First-principles data

When orthorhombic Ge2CO6 [#21] (external pressure of 7.5 GPa) is calculated with AM05, the electron effective mass m* is 0.50 m_e.

We ran DFT (PBE) on cubic Ba2BiTaO6 (+1.5% axial strain in the [001] direction) and found that its electron effective mass m* is 0.66 m_e.

We ran DFT (PBE) on tetragonal GeZrO4 [#115] and found that its electron effective mass m* is 0.26 m_e.

When trigonal TiGeSi2O8 [#156] is calculated with PBEsol+U (remark: doubtful), the electron effective mass m* is 1.27 m_e.

When monoclinic In3AlN4 [#6] (biaxial ε∥ = +0.75%, (100) plane) is calculated with r2SCAN+D4, the electron effective mass m* is 0.10 m_e.

When BeSc2P2S [P-6m2] is calculated with DFT (r2SCAN), the electron effective mass m* is 0.64 m_e.

We ran PBE+D3(BJ) on trigonal WMoSe2Te2 [#156] (biaxial ε∥ = -0.5%, (0001) plane) and found that its electron effective mass m* is 0.45 m_e.

We ran DFT (LDA) on monoclinic Sn3GeSi2N8 [#6] (biaxial ε∥ = +0.75%, (100) plane) and found that its electron effective mass m* is 0.27 m_e.

We ran DFT (LDA) on tetragonal PbZnO2 [#129] (biaxial ε∥ = +2%, (001) plane) and found that its electron effective mass m* is 0.25 m_e.

We ran PBE+D3(BJ) on As2S3 [P-1] (-2.25% uniaxial strain along [100], other dimensions held) and found that its electron effective mass m* is 0.62 m_e.

When monoclinic Ga2AlSbAs2 [#8] (biaxial ε∥ = +1%, (001) plane) is calculated with DFT (r2SCAN), the electron effective mass m* is 0.07 m_e.

When monoclinic InGaAl2Se6 [#8] is calculated with DFT (PBE), the electron effective mass m* is 0.23 m_e.

We ran GFN1-xTB (tight binding) on Mo2SSe3 [P3m1] (+2.4% uniaxial strain along [0001]) (remark: doubtful: it relaxed to a cell whose proportions differ from the given one's by over 8%) and found that its electron effective mass m* is 0.89 m_e.

We ran DFT (PBE) on hexagonal Li3Bi [#194] (-2.4% strain along the [0001] axis, no transverse cell relaxation) and found that its electron effective mass m* is 0.27 m_e.

We ran PBE+D3 on monoclinic InGa2Al3N6 [#8] (biaxial ε∥ = +2.4%, (010) plane) and found that its electron effective mass m* is 0.20 m_e.

When LiBi2NbO6 [Pm] (+3% biaxial strain in the (010) plane) is calculated with DFT (PBEsol) (remark: doubtful), the electron effective mass m* is 1.07 m_e.

When Sc3Zn2InO8 [Cm] (+0.5% biaxial strain in the (010) plane) is calculated with DFT (PBE), the electron effective mass m* is 0.33 m_e.

When monoclinic Ge2O3 [#14] is calculated with DFT (r2SCAN), the electron effective mass m* is 0.88 m_e.

When tetragonal Li4AsH [#88] (-2.25% axial strain in the [001] direction) is calculated with DFT (PBEsol), the electron effective mass m* is 0.31 m_e.

When cubic CaF2 [#225] ([001], [110] shear strain component = +4.5%) is calculated with revPBE, the electron effective mass m* is 0.56 m_e.

When trigonal ScGe2SbTe5 [#156] is calculated with DFT (LDA) (remark: doubtful: the gap is so narrow that the bands may be inverted), the electron effective mass m* is 0.19 m_e.

We ran r2SCAN+D3(BJ) on Sn5MgO6 [P4mm] and found that its electron effective mass m* is 0.37 m_e.

We ran DFT (r2SCAN) on cubic BaZrO3 [#221] (+2.25% strain along the [001] axis, no transverse cell relaxation) and found that its electron effective mass m* is 0.53 m_e.

We ran DFT (PBEsol) on tetragonal KAgO [#139] and found that its electron effective mass m* is 0.55 m_e.

We ran DFT (PBE) on monoclinic HfGeSi2O8 [#3] and found that its electron effective mass m* is 0.51 m_e.

We ran DFT (PBE) on Sc2TaNbO8 [P2] and found that its electron effective mass m* is 2.00 m_e.

When rhombohedral Cd5S3Se2 [#160] is calculated with DFT (LDA), the electron effective mass m* is 0.07 m_e.

When monoclinic Sn2GeSi3N8 [#6] (biaxial ε∥ = +1%, (001) plane) is calculated with DFT (PBEsol), the electron effective mass m* is 0.32 m_e.

We ran r2SCAN+D3(BJ) on monoclinic RuO4 [#15] and found that its electron effective mass m* is 2.37 m_e.

We ran PBE+D4 on rhombohedral K2CaC2O6 [#166] (biaxial ε∥ = +3%, (0001) plane) and found that its electron effective mass m* is 0.95 m_e.

When tetragonal Sr2MgWO6 [#87] (+1% strain along the [001] axis, no transverse cell relaxation) is calculated with DFT (LDA), the electron effective mass m* is 1.14 m_e.

When rhombohedral Ag3AsSe3 [#161] is calculated with SCAN (remark: doubtful), the electron effective mass m* is 0.37 m_e.